Compound & Theory & Remark & Nearest surface Mo distance from adsorbate B [Å] & Nearest surface Mo distance from adsorbate H [Å] & Nearest surface Mo distance from adsorbate I [Å] & Adsorbate B–H bond length [Å] & Adsorbate B–I bond length [Å] \\
\hline
BHI(ads) on Mo(110) & rev-vdW-DF2 & some starts fell apart, so it may be short-lived & 2.14 & 2.00 & 2.91 & 1.27 & 2.25 \\